DFT results

At the PBEsol level, trigonal Zr3NbAl2C2 (space group P3m1, No. 156) shows a density of states within about 0.4 eV of the Fermi level of 0.408 states/eV per atom.
According to HSE06, monoclinic Ni6AlCu (space group C2/m, No. 12) has a computed band gap of 0.00 eV.
At the r²SCAN level, tetragonal BaPd2P4 (space group I4/mmm, No. 139) shows a density of states within about 0.4 eV of the Fermi level of 0.275 states/eV per atom.
According to MACE-MPA-0 (machine-learned potential), a neutral Lu vacancy (VLu) in a sheet of LuH2Br (32-atom supercell, elemental reference states) has a defect formation energy of 4.53 eV.
According to PET-OMat-S (machine-learned potential), substitutional Br on the I site (BrI) (site 2 of 4) in monoclinic CdI3 (space group C2, No. 5) (substituted fraction x = 1/36) (remark: doubtful: it relaxed to a cell whose proportions differ from the given one's by over 8%) has a substitution energy of 0.01 eV.
At the PET-MAD-S 1.6 (machine-learned potential) level, the (1 1 1) surface of cubic Sc6In2N (space group Fm-3m, No. 225) (5.1 Å thick film) shows a surface energy of 1.30 J/m².
According to HSE06, the (1 0 1) surface of tetragonal Ca4InSb (space group P4/mmm, No. 123) (4.3 Å thick film) has a computed band gap of 0.39 eV.
According to PBEsol, Au substituting for Pt in Ti6PtSn (space group Pm-3) (1 in 4) has a density of states within about 0.4 eV of the Fermi level of 1.147 states/eV per atom.
According to PBEsol, orthorhombic Sr6Zn5Al (space group Cmmm, No. 65) has a lowest optical phonon at the zone centre (negative if imaginary) of 42.84 cm⁻¹.
According to MN15-L, rhombohedral Sb4S3SeTe2 (space group R3m, No. 160) has a computed widest gap near the Fermi level of 0.245 eV and a computed gap between filled and empty levels of 0.245 eV.
At the HSE06 level, the (1 1 0) surface of tetragonal Sc3MnNi2 (space group P4/mmm, No. 123) (6.6 Å thick film) shows a density of states within about 0.2 eV of the Fermi level of 0.419 states/eV per atom, a spin polarisation near the Fermi level of 7.47 % and a largest spin moment on one atom of 4.345 μB.
According to HSE06, the (1 0 0) surface of orthorhombic Au2SnBi (space group Pmmn, No. 59) (11.0 Å thick film) has a computed band gap of 0.00 eV.
According to optPBE-vdW, the (1 1 0) surface of orthorhombic Sr2MgBi2 (space group Cmc21, No. 36) (14.1 Å thick film) has a computed smallest direct gap of 0.416 eV.
At the PBEsol level, monoclinic Ga2AlAsP2 (space group C2, No. 5) shows a volume of 16.7 Å³ per atom.
According to PBEsol, hexagonal ZrIrAs (space group P-62m, No. 189) has an elastic constant C33 of 264.8 GPa, an elastic constant C44 of 69.24 GPa, a Poisson's ratio (Hill average) of 0.346, a longitudinal speed of sound in a polycrystal of 4.995 km/s, a transverse speed of sound in a polycrystal of 2.422 km/s and an elastic Debye temperature of 319.0 K.
According to HSE06, a neutral Au antisite on the La site (AuLa) in tetragonal La2AgAu3Sn4 (space group P-4m2, No. 115) (30-atom supercell, elemental reference states) (remark: doubtful: it includes the strain energy of another functional's geometry) has a defect formation energy of 4.07 eV.
At the r²SCAN level, monoclinic GeO2 (space group Cc, No. 9) shows an energy of formation of -1.75 eV per atom. In experiments on GeO2 (phase not stated), the formation enthalpy is -580 kJ/mol (298 K).
According to rSCAN, zincblende MgSe has a computed widest gap near the Fermi level of 3.266 eV and a computed gap between filled and empty levels of 3.266 eV. When MgSe (F-43m) is measured, the band gap is 4.05 eV (zinc blende, 300 K).
At the HISS level, the (001) surface of CoNi2 (space group Immm) (14.7 Å film) (remark: doubtful: the cells may be in different spin or electronic states, so their differences needn't come from the stated change) shows a work function of 4.15 eV.
At the r2SCAN+SOC level, a neutral Nb vacancy (VNb) (site 3 of 3) in rhombohedral Nb3MoS7Se (space group R3m, No. 160) (36-atom supercell, elemental reference states) (remark: doubtful: it includes the strain energy of another functional's geometry) shows a defect formation energy of 6.03 eV.
According to LDA, the (0 0 1) surface of cubic MgV4S8 (space group F-43m, No. 216) (4.9 Å thick film) has a work function of 5.40 eV.
According to r2SCAN+rVV10, orthorhombic CaBiO2I (space group Cmcm, No. 63) has a volume of 21.2 Å³ per atom.
At the r2SCAN+rVV10 level, triclinic ordered Hf0.5Zr0.5Se3 (space group P-1, No. 2) shows a mean electron mass of 0.42 electron masses.
At the HSE06 level, triclinic Cd4Hg2MgZnTe8 (space group P1, No. 1) shows a mean distance from Mg to its 4 nearest neighbours of 2.798 Å.